First-principles data

According to PBE0-D3(BJ)/SMD//B3LYP-D4, the aqueous reaction S(O)2(OH)(OOH) + SiH3(GeH3) → H2SO4 + GeH2(OH)(SiH3) (undissociated molecules at 1 mol/L in pure water, no explicit solvent) (remark: checked against only a few measurements) has a Gibbs energy of reaction at 25 °C of -368.1 kJ/mol. According to r2SCAN ΔSCF on r2SCAN+rVV10 geometries, a surface O atom (bonded to 2 Hf, and to Si of the adsorbate; level with the adsorbate-free surface's top heavy atom) beside intact adsorbed SiF4 on clean monoclinic HfO2(-111) surface (coverage 0.76 per nm²) (remark: its lab check passed, but had no case like this; at best metastable, as a reacted form is lower) has a core-level O 1s binding energy (from the vacuum level of the adsorbate-free surface, calibrated to one measured line) of 536.35 eV, a core-level O 1s binding-energy shift (relative to the substrate's own line) of 0.86 eV, an initial-state part of the O 1s shift (relative to the substrate's own line) of -0.04 eV and a final-state (screening) part of the O 1s shift (relative to the substrate's own line) of 0.90 eV. At the PBEsol on HSE06 geometries level, Hg at a substitutional site (HgGe) in α-Ge (at the measured lattice, charge -1, spin 1/2, about Cs symmetry, nucleus: Ge with 4 Ge at 2.44 to 2.45 Å, 3.94 Å from the atom with the most spin) (remark: probably depends on the cell's size; sensitive to the k-mesh; the isotropic part lacks core polarization) shows an isotropic ⁷³Ge hyperfine coupling a of -3.50 MHz and an axial ⁷³Ge hyperfine coupling b (A∥ = a + 2b) of -1.23 MHz. At the r²SCAN level, interstitial C at the metastable form of the coincidence interface of Si-terminated NiSi2(111) with N-terminated TiN(111) (one solute atom per 0.88 nm², matched at 7:12 surface cells, rotated by 10.9°, TiN strained by -2.8% and -2.8%) (remark: this method missed its lab check; an idealized interface, with no sites tried inside the TiN; the clean interface may be only metastable; the fracture surfaces are metastable; the conductor would break within itself first) shows a Rice-Wang change in the work of separation per solute atom (negative if embrittling) (solute on the NiSi2 fracture surface) of -0.01 eV and a change in the work of separation per area (solute on the NiSi2 fracture surface) of 0.00 J/m². According to HSE06 ΔSCF on r2SCAN+rVV10 geometries, a C atom (in a molecule with no bond to the surface; bonded to H and 2 N) of intact adsorbed imidazole on α-cristobalite SiO2(101) with 2.4 OSiMe3 and 2.4 OH per nm² (coverage 0.61 per nm²) (remark: not checked against measurements; one of several forms of this termination) has a core-level C 1s binding-energy shift (relative to C bonded to H and 2 N in gaseous imidazole) of -0.78 eV. At the HSE06 ΔSCF on r2SCAN+rVV10 geometries level, a C atom (in C5H7O2; bonded to O and 2 C; one of 2 alike) of reacted acetylacetone (enol) (split into C5H7O2 (on La) and H (on O)) on unfunctionalized (0001) face of hexagonal La2O3 (coverage 0.83 per nm²) (remark: its lab check passed, but had no case like this; other products may be lower; a little less sure, as it converged slowly) shows a core-level C 1s binding energy (from the vacuum level of the adsorbate-free surface, calibrated to one measured line) of 291.95 eV. At the LAK on r2SCAN geometries level, an In atom (bonded to 6 O; to 5 O without the defect; 3.40 Å from the defect) at an O vacancy (charge +2; the missing O was bonded to 4 Zn; nearest metals Zn at 1.5 Å, Zn at 1.9 Å, Zn at 2.8 Å, Zn at 2.9 Å and Zn at 3.0 Å) in amorphous In-Zn oxide (In:Zn = 1:3) (remark: such values missed their lab check, which had only other elements; a learned potential made the glass; includes a lasting rearrangement of the glass) shows a quadrupole coupling C_Q of ¹¹⁵In of -218 MHz. According to LC-ωPBE-D3(BJ)/SMD//B3LYP-D4, the aqueous GeH3-H + H2O reaction (Ge–H cleavage assisted by H3PO4) (3 further explicit waters, etchant at 1 mol/L, direct path with no adduct) (remark: this method missed its lab check; ωB97M-V's barriers for Ge and SiGe are far above those from measured etch rates) has a Gibbs energy barrier at 25 °C (largest rise from the reactants or any minimum reached first) of 162.8 kJ/mol and a log10 of the Eyring rate per bond in s⁻¹ (25 °C, 1 mol/L of etchant) of -15.7. At the LAK on r2SCAN geometries level, F_O-doped rutile-type GeO2 (P42/mnm) at 3.12% O-site occupancy (2.2×10^21 cm^-3) (periodic array of neutral dopants, at the undoped r2SCAN lattice, no spin-orbit coupling) (remark: the same calculation in HSE06 missed its lab check) shows a computed change in the band gap (undoped host with as many electrons in jellium) of 0.006 eV, a rise of the absorption edge (undoped host with as many electrons in jellium) of 1.858 eV, an optical effective mass (undoped host with as many electrons in jellium) of 0.551 m_e and a unscreened plasma energy (undoped host with as many electrons in jellium) of 2.37 eV. According to r2SCAN+rVV10, the band of the antisymmetric C-H stretch of CH3 bonded to Zn (2 modes per cell) at the reacting site after the step Zn(CH3)2(g) + H* → ZnCH3* + CH4(g) (at a surface P atom; with one H on each dimer) on H-covered In0.5Ga0.5P(001) (2×2) (1.3 nm² cell) (remark: the product may have lower forms) has a harmonic wavenumber (intensity-weighted mean) of 3111 cm-1, an anharmonic wavenumber (Morse estimate) of 2983 cm-1 and a harmonic wavenumber with D in place of H of 2302 cm-1. According to r²SCAN, an ordered alloy with Cr substituting for 1 of 16 Cu atoms in Cu (space group Fm-3m) (neutral Cu15Cr cell of symmetry Im-3m, in tension along [110], other stresses relaxed) has a volume change (at 8.8% tensile strain) of 1.6 % and a volume change (at 10% tensile strain) of 1.5 %. According to r2SCAN+rVV10//rev-vdW-DF2, Al(C2H5)3 on Al/Sc-terminated Al3Sc(111) with 3.4 preadsorbed N(CH3)2 per nm² (1.16 nm² cell) (remark: the same calculation in rev-vdW-DF2 missed its lab check on clean surfaces) has an adsorption energy (negative if bound) of -0.61 eV. According to r2SCAN+rVV10, a Cl atom (in Cl4Ta; bonded to Ta; Cl-Ta 2.42 Å) of reacted TaCl5 (split into Cl4Ta (on O and Zn) and Cl (on Zn)) on hydroxylated wurtzite ZnO(0001) surface with 5.6 OH per nm² in bridge sites (coverage 0.92 per nm²) (remark: the slab has an unscreened polarization field; other products may be lower) has a height above the adsorbate-free surface's top heavy atom of 3.3 Å. At the r2SCAN on r2SCAN+rVV10 geometries level, an N atom (in a molecule with no bond to the surface; bonded to 2 C and Si; accepting an H bond from O) of intact adsorbed SiMe3(NEt2) on hydroxylated α-Al2O3(0001) slab carrying 15.3 bridging OH groups per square nanometer of surface (coverage 0.73 per nm²) shows a Bader charge of N (ground state) of -1.51 e, a Bader charge of N (with the core hole, counting its charge) of -1.32 e and an adsorbate's gain of Bader electrons with the core hole (which overstates the charge transfer) of 0.07. According to PBEsol, adsorbed Re cluster of size n = 5 on Ir(111) (unreacted with the surface) (remark: the same calculation in r2SCAN+rVV10 missed its lab check) has an energy of the heaped or upright form less the flat-lying form of 0.52 eV. At the r²SCAN level, the Ga-Zr pair (GaIn–ZrIn) in bixbyite In2O3 (space group Ia-3) (charge +1, on the In site with 6 O at 2.18 Å and the In site with 6 O at 2.13 to 2.23 Å) (remark: such values missed their lab check) shows an initial-state O 1s binding-energy shift from the perfect crystal (one atom 3.9 Å from the defect's centre) of 0.36 eV.